Computed values

monoclinic Th$_{4}$ScCoPd$_{14}$ [#12] by DFT (r2SCAN) -> density 11.82 g/cm³, energy above competing phases 42 meV/atom, cohesive energy 5.35 eV/atom, states at Fermi level 0.17 per eV per atom
tetragonal Ta$_{2}$MoC$_{2}$ [#99] by DFT (r2SCAN) -> density 13.09 g/cm³, energy above competing phases 107 meV/atom, cohesive energy 7.81 eV/atom, states at Fermi level 0.29 per eV per atom
triclinic Rb$_{2}$NiSe$_{3}$ [#2] by DFT (r2SCAN) -> density 4.31 g/cm³, energy above competing phases 2 meV/atom, cohesive energy 3.18 eV/atom
triclinic SbSiSe$_{4}$ [#2], no spin by r²SCAN+rVV10 -> density 4.30 g/cm³, cohesive energy 3.40 eV/atom
monoclinic BiCuTiO$_{4}$ [#14] by r²SCAN+rVV10 -> density 7.62 g/cm³, energy above competing phases 51 meV/atom, cohesive energy 5.31 eV/atom
cubic V$_{3}$Re$_{4}$Mn [#229] by DFT (r2SCAN) -> density 14.39 g/cm³, energy above competing phases 30 meV/atom, cohesive energy 6.23 eV/atom, states at Fermi level 0.63 per eV per atom
tetragonal LiMgZnAlTe$_{4}$ [#82] by r²SCAN+rVV10 -> density 4.37 g/cm³, energy above competing phases 8 meV/atom, cohesive energy 3.16 eV/atom
monoclinic LaNiB [#12] by DFT (r2SCAN) -> density 7.39 g/cm³, energy above competing phases 174 meV/atom, cohesive energy 5.18 eV/atom, states at Fermi level 0.49 per eV per atom
triclinic SbPS$_{4}$ [#2] by r²SCAN+rVV10 -> density 3.24 g/cm³, cohesive energy 3.38 eV/atom
orthorhombic Ta$_{7}$B$_{2}$ [#47] by DFT (r2SCAN) -> density 15.79 g/cm³, energy above competing phases 25 meV/atom, cohesive energy 7.96 eV/atom, states at Fermi level 0.71 per eV per atom
monoclinic SrZnSb$_{3}$ [#11] by DFT (r2SCAN) -> density 5.54 g/cm³, energy above competing phases 68 meV/atom, cohesive energy 2.66 eV/atom, states at Fermi level 0.41 per eV per atom
ZnTe [Pnma] by DFT (r2SCAN) -> density 5.43 g/cm³, cohesive energy 2.32 eV/atom; vs measured: ZnTe (F-43m): density 5.7 g/cm³ (300 K), cohesive energy 104.6 kcal/mol, or 2.268 eV per atom (atomization energy per formula unit)
monoclinic YRuO$_{4}$(O$_{2}$)Cl [#10] by r²SCAN+rVV10 -> density 3.48 g/cm³, energy above competing phases 214 meV/atom, cohesive energy 4.66 eV/atom, states at Fermi level 0.26 per eV per atom
CaBi2SiO6 [Cmc21] by DFT (r2SCAN) -> density 6.71 g/cm³, energy above competing phases 14 meV/atom, cohesive energy 5.11 eV/atom
monoclinic Al$_{2}$Te$_{5}$ [#12] by r²SCAN+rVV10 -> density 5.05 g/cm³, energy above competing phases -8 meV/atom, cohesive energy 3.24 eV/atom
cubic SnSe [#198] by vdW-DF3-opt2 -> density 5.70 g/cm³, energy above competing phases 92 meV/atom; vs measured: SnSe (Pnma): density 6.13 g/cm³